DFT results

| Crystal | Case | Method | Remark | Result |
|---|---|---|---|---|
| Ni(CH2CHCH2)2 adsorbed on Ni/Si-terminated NiSi(111) | - | detailed balance with unit sticking on RPBE//rev-vdW-DF2 | the same calculation in rev-vdW-DF2 missed its lab check on binding energies | log10 of the desorption rate constant in s⁻¹ at 200 °C 0.0; log10 of the desorption rate constant in s⁻¹ at 300 °C 3.2; log10 of the desorption rate constant in s⁻¹ at 400 °C 5.3 |
| amorphous InGaZnO4 | In atom (with a share of the trapped electrons; neighbours O at 2.12, 2.18, 2.19 and 2.27 Å; nearest metal Ga at 2.69 Å; 5.23 Å from the defect) at interstitial H (charge -1; as a hydroxyl; nearest metals Ga at 2.4 Å, Zn at 2.7 Å, In at 2.7 Å, Ga at 2.9 Å and Ga at 3.0 Å) | HSE06 ΔSCF on r2SCAN geometries | not checked against measurements; a learned potential made the glass; metals trap two of the electrons, and in HSE06 such forms are almost never as stable as charge +1; includes a lasting rearrangement of the glass; without the cell's charged background, about 0.2 eV higher per unit of positive charge | ΔE_B(In 3d) with respect to the pristine-film In average -0.54 eV |
| 4H-SiC(0001), with one H on each top Si atom, after adsorbing 4.1 H per nm² | 0.98 nm² cell | r2SCAN+rVV10 | a rebuilt layer, which a real surface needn't reach; on the hexagonally stacked one of this polytype's two terraces | Bader charge before modification (mean), lifted surface C bonded to 2 added H -2.89 e; post-modification mean Bader charge, lifted surface C bonded to 2 added H -0.75 e; average pre-modification C–Si bond distance over the unbroken backbonds of lifted surface C coordinated to 2 added H 1.879 Å; average post-modification C–Si bond distance over the unbroken backbonds of lifted surface C coordinated to 2 added H 1.875 Å |
| aqueous [Ni(C2O4)(OH)(H2O)3]⁻ | octahedral, triplet, ligand bound by 2 carboxyl O; ligand, in any protonation state: oxalate | ωB97M-V/SMD//B3LYP-D4 with 12 explicit outer waters | - | total IAO charge on the outer water molecules -0.31 e |